Simulation summary

InSb (F-43m) with Cd on 6.25% of the In sites (9.0×10²⁰ cm⁻³), periodic array of neutral dopants, at the undoped r2SCAN+rVV10 lattice, no spin-orbit coupling; TASK on r²SCAN geometries (remark: not checked against measurements); shift of the valence band maximum on doping, referenced to the host atomic cores: 0.109 eV; spectral weight retained by the valence band edge: 98 %; Cd-projected weight of the valence-band edge: 2.1 %; doping-induced conduction band edge shift (aligned at the host cores): 0.140 eV; spectral weight retained by the conduction band edge: 98 %; proportion of the CBM wavefunction residing on Cd: 2.5 %
O-vacancy defect in amorphous InGaZnO4, mean of 4 O sites, each with 2 In + 1 Zn nearest neighbours, EF = CBM, against ½O2; HSE (remark: a learned potential made the glass; not checked against measurements); E_f (q = +2): 2.83 eV
rutile TiO2 [P4_2/mnm], Hg(Ti) defect, spin state with total moment 0 μB for defect charge +2 and 1 μB for defect charge +1; HSE (remark: one charge is never the lowest (negative U); depends on the cell's size; such values missed their lab check); full width at half maximum of the emission band at 0 K for electron capture at charge +2: 0.58 eV
AlN(10-10), with one NH2 on each top Al and one H on each top N, reaction N-AlMeCl* + NH2 → N-AlMe(NH2)* + Cl (ligand's substitution by a radical; following N-H* + AlMe2Cl → N-AlMeCl* + CH4; the grafted Al is bonded to one N and one NH2 of the surface), 0.93 nm² cell; transition-state theory on RPBE//r²SCAN+rVV10 (remark: not checked against measurements; the products lie above the transition state); log10 of the pseudo-first-order rate constant (s⁻¹) for reaction of a free site with the gas at 1 Torr and 100 °C: -9.7; log10 of the pseudo-first-order rate constant (s⁻¹) for reaction of a free site with the gas at 1 Torr and 200 °C: -7.3; log10 of the pseudo-first-order rate constant (s⁻¹) for reaction of a free site with the gas at 1 Torr and 300 °C: -5.6; log10 of the pseudo-first-order rate constant (s⁻¹) for reaction of a free site with the gas at 1 Torr and 400 °C: -4.5
near-interface O interstitial in Al2O3/Ge(001), 6.7 Å into the Ge from interface 2, the lower (001) face of Ge against Al2O3, bonded to 2 Ge at charge 0, Fermi level at the VBM of Ge, against O2 molecules; HISS (remark: one site in one model; not converged with the cell's size; not checked against measurements); E_f (q = 0): -1.57 eV
4H-SiC, V(C)–Ge(Si), 4H polytype, charge 0, on the C site with 4 Si at 1.89 Å and the Si site with 4 C at 1.89 to 1.90 Å, atom: C with 3 Si at 1.87 to 1.90 Å and 1 Ge at 2.10 Å, 2.1 Å from the defect; HSE06 ΔSCF on r²SCAN geometries (remark: such values missed their lab check); C 1s core-level shift relative to the same site in the perfect crystal: 0.17 eV; ΔEB(C 1s) relative to the perfect-crystal C site average: 0.14 eV
amorphous ternary oxide containing gallium and zinc in a mole ratio of 1 to 2, O atom (bonded to 1 Ga and 3 Zn; 2.74 Å from the defect) at interstitial H (charge -1; as H on metal; nearest metals Zn at 1.6 Å, Zn at 1.7 Å, Zn at 2.0 Å, Zn at 2.7 Å and Zn at 3.4 Å); r²SCAN (remark: such values missed their lab check; a learned potential made the glass; usually not the lowest form at this charge); ¹⁷O quadrupolar coupling constant C_Q: -3.04 MHz; ηQ: 0.79
bare Nb(110), ordered monolayer of the thiol C8H18S (R-SH → RS* + ½ H2, R = octyl); r²SCAN+rVV10 on rev-vdW-DF2 geometries (remark: this kind of calculation missed its lab check); coverage Γ of lowest E per molecule (tested at 3.72, 4.34 and 5.21): 4.34 molecules/nm²
post-reactive complex for TaH2(CH3)Cl2 + AlH3 → TaH3Cl2 + AlH2(CH3) (ligand exchange, gas phase), in the singlet electronic state; ωB97X-D3(BJ); Ta–C distance (bond broken in the reaction): 4.17 Å; Ta-C Mayer bond order (bond broken by the reaction): 0.00; Al–H distance (bond broken in the reaction): 1.72 Å; Al-H Mayer bond order (bond broken by the reaction): 0.41; Ta-H bond distance (bond that forms during the reaction): 1.88 Å; Mayer bond order of the Ta–H bond formed in the reaction: 0.52
the first transition state in the aqueous cleavage of the Si-C bond of Si(OH)3-C2H5 (a cluster model of a low-k film, as made or after a plasma) by HF2⁻, 3 further explicit waters, etchant at 1 mol/L, associative path; at this point: Si-F forms; B3LYP-D4/C-PCM; interatomic distance r(Si-C) for the bond to the departing group: 1.866 Å; magnitude of the imaginary vibrational frequency: 167 cm^-1; forming Si–F bond distance: 2.269 Å; entering group–reaction centre–leaving group angle: 86 deg
substitutional Ir at a site 2.2 Å below the Rh(111) surface; RPBE on rescaled rev-vdW-DF2 geometries (remark: the same calculation in rev-vdW-DF2 missed its lab check on pure metals); E_sub (Ir replacing Rh, solid Ir and Rh as references): -0.08 eV; impurity segregation energy, E(this site) − E(same site type 4.3 Å deep): 0.00 eV
the gas-phase dissociative ionization e⁻ + NiMe2(tmeda) → NiMe2⁺ + tmeda + 2 e⁻, tmeda: tetramethylethylenediamine; ωB97M-V//ωB97X-D3(BJ) (remark: not checked against measurements); 0 K thermochemical limit for the reaction: 9.43 eV